First-principles data

- monoclinic Pb6PoSe5 (C2/m): r²SCAN+rVV10 mean Bader charge (Pb) 0.89 e, mean Bader charge (Po) -0.64 e, mean Bader charge (Se) -0.94 e
- Hf3ZrN4 (P63/mmc): DFT (r2SCAN) elastic constant (C11) 499 GPa, elastic constant (C12) 152 GPa, elastic constant (C13) 169 GPa, elastic constant (C33) 471 GPa, elastic constant (C44) 185 GPa
- orthorhombic Nb3Mo2Ir (Cmmm): DFT (r2SCAN) width of hyperbolic range 0.00 eV, mean interband ε2 from 800 to 2500 nm 57
- orthorhombic BiCd2O2(PO4) (Cmc2_1): DFT (r2SCAN) electron density of states mass 2.2 m_e, effective density of conduction states at 300 K 8.2e+19 per cm³, distance to the next conduction band 0.93 eV, hole mass 2.2 m_e, hole density of states mass 7.9 m_e, effective density of valence states at 300 K 5.6e+20 per cm³